Simulation summary

L21 Rh2MnSn by BLYP → Rh spin magnetic moment ms 0.00 μB, Mn spin magnetic moment ms 3.79 μB